First-principles data

compound	symmetry	system	theory	remark	result
ordered Hf0.5Zr0.5O2	Pc, monoclinic	hydrogen–lanthanum complex (H_{i}–La_{Hf}), polar orthorhombic phase, Hf and Zr in alternate (001) planes, charge +1, spin 1/2, about C1 symmetry, nucleus: La with 8 O at 2.30 to 2.94 Å and 1 H at 2.92 Å, part of the defect, 2.31 Å from the atom with the most spin	DD-PBE0 on HSE06 geometries	a lower, rearranged state exists	atomic spin population (Voronoi partitioning) 0.032 electrons
C-type Y2O3	-	hydrogen–fluorine complex (H_{i}–F_{O}), charge -1, spin 1/2, about C1 symmetry, nucleus: Y with 5 O at 2.20 to 2.34 Å and 1 F at 2.35 Å, with the most spin	r2SCAN on HSE06 geometries	-	atomic spin population (Voronoi partitioning) 0.202 electrons
beta-SiC	-	tungsten substituting for silicon (WSi), 3C polytype, charge +1, spin 1/2, about D2d symmetry, nucleus: Si with 4 C at 1.87 to 1.90 Å, 3.13 Å from the atom with the most spin, mean of 8 alike	r2SCAN on HSE06 geometries	-	atomic spin population (Voronoi partitioning) 0.018 electrons
Si-I	-	platinum–indium complex (PtSi–InSi), charge 0, spin 1/2, about Cs symmetry, nucleus: In with 3 Si at 2.54 to 2.55 Å and 1 Pt at 2.63 Å, part of the defect, 3.95 Å from the atom with the most spin	r2SCAN on HSE06 geometries	-	atomic spin population (Voronoi partitioning) 0.011 electrons
C	Fd-3m, cubic	platinum on a lattice site (PtC), charge -1, spin 3/2, about Td symmetry, nucleus: Pt with 4 C at 1.88 Å, part of the defect and with the most spin	PBEsol on HSE06 geometries	-	atomic spin population (Voronoi partitioning) 0.813 electrons
hexagonal La2O3	-	cobalt substituting for lanthanum (CoLa), charge +3, spin 5/2, about Cs symmetry, nucleus: La with 6 O at 2.33 to 2.63 Å, 3.56 Å from the atom with the most spin	hybrid DFT (HSE06)	a lower, rearranged state exists	atomic spin population (Voronoi partitioning) 0.001 electrons; p-orbital spin population in the atom's PAW sphere 0.002 electrons; Nd↑ − Nd↓ in the atom's PAW sphere -0.001 electrons
monoclinic ZrO2	-	magnesium–carbon complex (MgZr–CO), charge -1, spin 1/2, on the O site with 3 Zr at a mean 2.09 Å, about C1 symmetry, nucleus: Zr with 6 O at 2.05 to 2.29 Å and 1 C at 2.61 Å, 2.61 Å from the atom with the most spin	PBEsol on HSE06 geometries	this charge is never the stable one	atomic spin population (Voronoi partitioning) 0.092 electrons
monoclinic HfO2	P21/c	Al on Hf's site next to Si on Hf's site, charge 0, spin 1/2, about C1 symmetry, nucleus: Hf with 7 O at 2.05 to 2.20 Å, 2.2 Å from the atom with the most spin	PBEsol on HSE06 geometries	a lower, rearranged state exists	atomic spin population (Voronoi partitioning) -0.008 electrons
diamond-cubic Ge	Fd-3m, cubic	manganese on a lattice site (MnGe), at the measured lattice, charge -2, spin 5/2, about Td symmetry, nucleus: Ge with 4 Ge at 2.44 to 2.45 Å, 8.0 Å from the atom with the most spin, mean of 12 alike	r2SCAN on HSE06 geometries	-	atomic spin population (Voronoi partitioning) 0.005 electrons
cubic GaP	-	hafnium substituting for gallium (HfGa), charge -1, spin 1, about C3v symmetry, nucleus: Ga with 4 P at 2.34 to 2.37 Å, 3.89 Å from the atom with the most spin, mean of 6 alike	hybrid DFT (HSE06)	-	atomic spin population (Voronoi partitioning) 0.031 electrons; atomic s spin population ρs (PAW sphere) 0.019 electrons; p-orbital spin population in the atom's PAW sphere 0.010 electrons; Nd↑ − Nd↓ in the atom's PAW sphere 0.001 electrons
ZB GaAs	-	vacancy–boron complex (VGa–BGa), charge -2, spin 1/2, about Cs symmetry, nucleus: Ga with 4 As at 2.44 to 2.50 Å, 2.5 Å from the atom with the most spin, mean of 2 alike	hybrid DFT (HSE06)	-	atomic spin population (Voronoi partitioning) 0.013 electrons; atomic s spin population ρs (PAW sphere) -0.003 electrons; p-orbital spin population in the atom's PAW sphere 0.002 electrons; Nd↑ − Nd↓ in the atom's PAW sphere 0.008 electrons
wurtzite AlN	-	gallium–carbon complex (GaAl–CN), charge 0, spin 1/2, about C1 symmetry, nucleus: C with 1 Ga at 1.93 Å and 3 Al at 1.94 to 2.04 Å, part of the defect and with the most spin	r2SCAN on HSE06 geometries	-	atomic spin population (Voronoi partitioning) 0.599 electrons